Simulation summary

LiBiHf2S6 [#12]
functional: DFT-HSE06
calculated minimum direct band gap: 3.12 eV

MnBe2B2 [#71]
functional: DFT-r2SCAN
volume: 8 Å^3/atom

Cs2Tl3I7 [P4/mmm]
functional: r²SCAN+rVV10
magnetization M: 0.0 μB per atom

Na2(BF4)F [#121]
functional: DFT-r2SCAN
formation energy per atom: -2.9 eV atom⁻¹

MnAl2Te4 [#82]
functional: r²SCAN+rVV10
highest magnetic moment on any atom: 4.38 μB
magnetisation μ_0M: 0.00 T
FM stabilisation energy against the most favourable competing order: -5 meV per magnetic atom

Na3AsS4 [I-43m]
functional: DFT-r2SCAN
theoretical density: 2.59 g cm⁻³
formation energy ΔE_cp relative to the most competing phases: -26 meV/atom
cohesive energy E_c: 3.16 eV atom⁻¹

ScRuAl [#63]
functional: DFT-r2SCAN
calculated electronic band gap: 0.0 eV

Ra2ZrTiO6 [#38]
functional: DFT-PBEsol
fully quasi-harmonic average linear thermal expansivity at room temperature using the PBEsol functional: 9.6 10⁻⁶/K
PBEsol thermal expansion mode cancellation ratio −α_neg/α_pos at room temperature: 4 %

CsBi(SO4)2 [#150]
functional: DFT-HSE06
calculated minimum direct band gap: 5.93 eV

CoSc4Cl5 [C2/m]
functional: DFT-r2SCAN
volume: 22 Å^3/atom

RbLuTiO4 [#11]
functional: DFT-PBE
volume: 15 Å^3/atom

AlN [Fm-3m]
functional: r²SCAN+rVV10
magnetization M: 0.0 μB per atom

cubic CsHgCl3
functional: r²SCAN+rVV10
bulk elastic modulus: 37 GPa

Cr2CCl2 [#164]
functional: HSE06+D3
calculated electronic band gap: 2.5 eV

Pa2Os2Ir4B [#139]
functional: DFT-r2SCAN
formation energy per atom: -0.7 eV atom⁻¹

Al3O3N [#44]
functional: r²SCAN+D4
volume: 9 Å^3/atom